ordered HfS0.5Se1.5 in P3m1; PBE+D3(BJ); volume: 23.5 Å³ per atom
Ag2CdVF8 in I-4; PBE+U; volume: 13.9 Å³ per atom
GeSi2O6 in C222, +1.5% biaxial strain in the (001) plane; DFT-PBEsol; volume: 14.8 Å³ per atom
Sc2InN3 in P-3m1, -2.4% biaxial strain in the (0001) plane; DFT-PBE; volume: 11.5 Å³ per atom